Calculations on orthorhombic CaZnO2 (space group No. 59) with WC (remark: doubtful) yield a hole mass (harmonic mean over directions) of 0.863 m_e.
Calculations on the (0001) surface of EuHg3 (space group P63/mmc) (5.0 Å film) with MGGAC (remark: not the ground state; doubtful) yield a spin polarisation near the Fermi level of 31.15 %.
With HSE06, we obtain for a (100) slab of tetragonal ordered Mg0.2Cd0.8S (space group No. 119) (6.2 Å thick film) an electron affinity of 3.60 eV.
With PBEsol, we obtain for W substituting for Ti in Ti2ZnN (space group P63/mmc) (1 in 16) a substitution energy of 1.81 eV.
Calculations on Bi4SeS2 (space group C2/m) with rev-vdW-DF2 yield a mean distance from S to its 3 nearest neighbours of 2.804 Å.
Calculations on hexagonal Zn3SeTe2 (space group No. 186) with PBEsol yield an elastic constant C13 of 30.40 GPa, an elastic constant C33 of 106.2 GPa, an elastic constant C44 of 20.03 GPa, a Poisson's ratio (Hill average) of 0.303, a longitudinal speed of sound in a polycrystal of 3.911 km/s and a transverse speed of sound in a polycrystal of 2.078 km/s.
Calculations on Ni substituting for Ti in TiAl2 (space group I41/amd) (1 in 8) with LDA yield a density of states within about 0.4 eV of the Fermi level of 0.479 states/eV per atom.
With HISS+SOC, we obtain for a (010) slab of monoclinic B4PAs2Sb (space group No. 8) (5.1 Å thick film) an ionization energy of 6.07 eV.
Calculations on a (11-20) slab of rhombohedral MgHfAs2 (space group No. 160) (9.5 Å thick film) with LDA yield a density of states within about 0.2 eV of the Fermi level of 0.243 states/eV per atom.
With r²SCAN+D3(BJ)+SOC, we obtain for a (100) slab of tetragonal VMo (space group No. 129) (12.2 Å thick film) a work function of 3.92 eV.
With HSE06, we obtain for GaSiO3 (space group P-31m) a computed band gap of 5.22 eV.
Calculations on a (10-10) slab of hexagonal Hf6AlAs2 (space group No. 189) (18.8 Å thick film) with rev-vdW-DF2 yield a work function of 3.94 eV.
Calculations on a (010) film of CuInS2 (about 8 Å thick (on the ordered crystal's own axes)) with HISS yield an ionization energy of 6.22 eV.
Calculations on a substitutional P impurity at the Se site (site 4 of 4) in monoclinic ordered CdSe0.5Te0.5 (space group No. 8) (1 out of 8) with r2SCAN yield a lattice constant a of 30.43 Å, a lattice constant b of 4.440 Å, a lattice constant c of 7.754 Å, a mean distance from the doped site to its 4 nearest neighbours of 2.517 Å and a change in volume per atom of -0.932 %.
With PBEsol, we obtain for monoclinic Hf2ReS3Se2Te (space group No. 8) a density of states within about 0.4 eV of the Fermi level of 0.253 states/eV per atom.
With CHGNet 0.3.0+D3(BJ) (machine-learned potential), we obtain for triclinic HfZrMo2O10 (space group No. 2) (remark: doubtful: the cell and its end members may not have kept one structure) an energy of mixing from ZrMoO5 and HfMoO5 in the C2/c structure of -0.343 meV/atom.
With optPBE-vdW, we obtain for cubic Mg2NiCu (space group No. 225) a formation energy of -0.16 eV per atom.
Calculations on a (010) slab of orthorhombic ordered W0.5Mo0.5 (space group No. 38) (8.9 Å thick film) with AM05 yield a work function of 4.44 eV.
With LDA, we obtain for a sheet of rhombohedral CaPS3 (space group No. 148) (layer count 2) an electron affinity of 4.33 eV.
With LDA, we obtain for monoclinic In2Al2SeS3 (space group No. 8) (remark: doubtful: it includes the strain energy of another functional's geometry) an energy of mixing from InAlS2 and InAlSe2 in the C2/m structure of 8.946 meV/atom.
With MGGAC, we obtain for a (110) slab of orthorhombic Mg4In3 (space group No. 71) (7.8 Å thick film) a work function of 3.89 eV.
Calculations on tetragonal NiCu4 (space group No. 87) with r2SCAN yield a lattice constant a of 5.603 Å, a lattice constant c of 3.563 Å, a density of 9.290 g/cm³, a mean distance to the nearest neighbour of 2.499 Å and a shortest distance between two atoms of 2.498 Å.
Calculations on the (0001) surface of Ti2Pt3Zn2 (space group R-3m) (13.2 Å film) with LDA yield a density of states within about 0.2 eV of the Fermi level of 0.501 states/eV per atom.
With PET-OMat-S (machine-learned potential), we obtain for CoV2S4 (space group C2/m) a shear modulus (Hill average) of 71.64 GPa, a Young's modulus (Hill average) of 173.1 GPa, a Poisson's ratio (Hill average) of 0.208, a longitudinal speed of sound in a polycrystal of 6.391 km/s, a transverse speed of sound in a polycrystal of 3.879 km/s and an elastic Debye temperature of 524.5 K.